First-principles data

[HSE06] K2Ca2I5Br [Amm2]: maximum zone-centre phonon frequency ω_max of the modelled cell = 192.6 cm-1, ΔE_mix vs. Cmcm KCaBr3 and Cmcm KCaI3 = -2.057 meV per atom
[HSE06] Ti3SnO8 [Immm]: maximum zone-centre phonon frequency ω_max of the modelled cell = 812.1 cm-1
[HSE06] CaFeOS [No. 4], (100) biaxial strain, ε∥ = +2.4%, ε⊥ = 0: maximum zone-centre phonon frequency ω_max of the modelled cell = 562.7 cm-1, maximum spin magnetic moment on a single atom = 3.358 μB, total energy per atom referenced to zero strain = 10.46 meV per atom, average in-plane normal stress (+ tensile, − compressive) = 3.754 GPa
[PET-OMat-S+D3(BJ) (machine-learned potential)] Rb2CrF5 [P4/mmm], +4.5% biaxial strain in the (001) plane, other dimensions held: maximum zone-centre phonon frequency ω_max of the modelled cell = 584.8 cm-1, total energy per atom referenced to zero strain = 10.07 meV per atom, average in-plane normal stress (+ tensile, − compressive) = 1.684 GPa
[PET-MAD-S 1.6 (machine-learned potential)] PZn2 [No. 12]: maximum zone-centre phonon frequency ω_max of the modelled cell = 425.2 cm-1
[r2SCAN+D3(BJ)] ClIO2Tl2 [No. 25]: maximum zone-centre phonon frequency ω_max of the modelled cell = 549.1 cm-1
[MACE-MPA-0 (machine-learned potential)] OSSb [No. 139]: maximum zone-centre phonon frequency ω_max of the modelled cell = 492.5 cm-1
[EAM (force field)] Ni3PtTa6 [No. 38]: maximum zone-centre phonon frequency ω_max of the modelled cell = 201.2 cm-1, ΔE_mix vs. I4/mmm Ta3Ni2 and I4/mmm Ta3Pt2 = -11.42 meV per atom